Calculated properties

We ran r²SCAN+U+rVV10 on NaV3Br8 (R-3m) and found that its ⟨q_Bader⟩(Na) is 0.85 e, its ⟨q_Bader⟩(V) is 1.45 e and its ⟨q_Bader⟩(Br) is -0.65 e.
When ordered Sn2.5Ge0.5Sb2 (I4/mmm) is calculated with r²SCAN+rVV10, the ⟨q_Bader⟩(Sn) is 0.36 e, the ⟨q_Bader⟩(Ge) is -0.35 e and the ⟨q_Bader⟩(Sb) is -0.36 e.